## Ag6UF12 [R-3]
DFT (r2SCAN) results
electrons per atom (filled shells, Ag 4d): 9.8
band centre from the Fermi level (filled shells, Ag 4d): -1.42 eV
electrons per atom (filled shells, U 6d): 1.3
band centre from the Fermi level (filled shells, U 6d): -6.15 eV
electrons per atom (filled shells, U 5f): 2.5
band centre from the Fermi level (filled shells, U 5f): -3.26 eV

## NiZn₂SbO₆ [#11]
r2SCAN+U results
electrons per atom (filled shells, Sb 5p): 1.1
band centre from the valence band top (filled shells, Sb 5p): -5.32 eV
electrons per atom (filled shells, O 2p): 5.1
band centre from the valence band top (filled shells, O 2p): -3.00 eV

## Al₂GaTi₂ [#83]
DFT (r2SCAN) results
electrons per atom (filled shells, Ti 3d): 3.0
band centre from the Fermi level (filled shells, Ti 3d): -1.49 eV
electrons per atom (filled shells, Ga 4s): 1.1
band centre from the Fermi level (filled shells, Ga 4s): -6.79 eV
electrons per atom (filled shells, Ga 4p): 2.4
band centre from the Fermi level (filled shells, Ga 4p): -3.46 eV

## Tl-1212 Cu₂YSr₂TlO₇
r2SCAN+U results
electrons per atom (filled shells, Cu 3d): 9.2
band centre from the valence band top (filled shells, Cu 3d): -3.86 eV
electrons per atom (filled shells, O 2p): 5.1
band centre from the valence band top (filled shells, O 2p): -2.55 eV

## Zn₈IrNi₂ [#65]
DFT (r2SCAN) results
electrons per atom (filled shells, Ni 3d): 9.1
band centre from the Fermi level (filled shells, Ni 3d): -1.77 eV
electrons per atom (filled shells, Ir 5d): 8.7
band centre from the Fermi level (filled shells, Ir 5d): -2.58 eV
electrons per atom (filled shells, Zn 3d): 10
band centre from the Fermi level (filled shells, Zn 3d): -7.46 eV

## PaKGeO₅ [#15]
DFT (r2SCAN) results
electrons per atom (filled shells, Ge 4s): 0.6
band centre from the valence band top (filled shells, Ge 4s): -6.74 eV
electrons per atom (filled shells, Ge 4p): 0.9
band centre from the valence band top (filled shells, Ge 4p): -3.52 eV
electrons per atom (filled shells, O 2p): 4.8
band centre from the valence band top (filled shells, O 2p): -1.82 eV

## TaH₆C₂O₂Br₃ [#2]
r2SCAN+rVV10 results
electrons per atom (filled shells, Ta 5d): 2.7
band centre from the valence band top (filled shells, Ta 5d): -3.47 eV
electrons per atom (filled shells, H 1s): 0.7
band centre from the valence band top (filled shells, H 1s): -5.54 eV
electrons per atom (filled shells, C 2p): 3.0
band centre from the valence band top (filled shells, C 2p): -5.00 eV

## ordered Rb₁.₅K₀.₅SeO₃ [#164]
DFT (r2SCAN) results
electrons per atom (filled shells, O 2p): 5.0
band centre from the valence band top (filled shells, O 2p): -1.94 eV